{"compound": "Mg4TeSe2S", "space_group": "P-4m2", "system": "(114)-oriented surface", "method": "r²SCAN+rVV10", "surface formation energy [J/m2]": 0.58}
{"compound": "Fe3Co7", "space_group": "C2/m", "system": "(310)-oriented surface", "method": "r2SCAN", "surface formation energy [J/m2]": 2.69}
{"compound": "Y2Ge3O9", "space_group": "P63/mcm", "system": "(10-10) surface", "method": "r2SCAN", "surface formation energy [J/m2]": 0.71}
{"compound": "CaBi2O4", "space_group": "C2/c", "system": "(10-1)-oriented surface", "method": "r2SCAN", "surface formation energy [J/m2]": 0.28}
{"compound": "Ac2S3", "space_group": "Pnma", "system": "(100) surface", "method": "r2SCAN", "surface formation energy [J/m2]": 0.51}
{"compound": "rubidium beryllium phosphate (RbBePO4)", "space_group": "Pna21", "system": "(010)-oriented surface", "method": "r2SCAN", "surface formation energy [J/m2]": 0.58}
{"compound": "BaGd2NiO5", "space_group": "Immm", "system": "(013)-oriented surface", "method": "r²SCAN+U+rVV10", "surface formation energy [J/m2]": 1.23}
{"compound": "YBi12O20", "space_group": "I23", "system": "(110)-oriented surface", "method": "r2SCAN", "surface formation energy [J/m2]": 0.39}
{"compound": "Ag18CoN6Se5O18", "space_group": "P3", "system": "(111)-oriented surface", "method": "r2SCAN", "surface formation energy [J/m2]": 0.49}
{"compound": "Fe2NiB", "space_group": "I-4", "system": "(301) surface", "method": "r2SCAN", "surface formation energy [J/m2]": 2.58}
{"compound": "Fe2P-type Pt2Ge", "space_group": "P-62m", "system": "(20-21)-oriented surface", "method": "r2SCAN", "surface formation energy [J/m2]": 1.24}
{"compound": "NbRhSi", "space_group": "Pnma", "system": "(012)-oriented surface", "method": "r2SCAN", "surface formation energy [J/m2]": 2.64}
{"compound": "Sr3FeN3", "space_group": "P63/m", "system": "(0001)-oriented surface", "method": "r2SCAN", "surface formation energy [J/m2]": 0.73}
{"compound": "Fe4Ir", "space_group": "I4/m", "system": "(100)-oriented surface", "method": "r2SCAN", "surface formation energy [J/m2]": 2.55}
{"compound": "Rh4Al13", "space_group": "C2/m", "system": "(11-2)-oriented surface", "method": "r2SCAN", "surface formation energy [J/m2]": 1.36}
{"compound": "Pd6BiSb", "space_group": "Pmma", "system": "(001) surface", "method": "r2SCAN", "surface formation energy [J/m2]": 0.97}